[r2SCAN on HSE06 geometries] theta-Al2O3 (space group C2/m, monoclinic), Hf–H complex (Hf_Al–H_i), charge -1, spin 1/2, on the Al site with 6 O at a mean 1.93 Å, about Cs symmetry, nucleus: O with 2 Al at 1.75 Å and 1 Hf at 2.16 Å, 2.16 Å from the atom with the most spin: ¹⁷O nuclear quadrupole coupling e²Qq/h = 3.40 MHz, spin density integrated over the atom's Voronoi cell = 0.027 electrons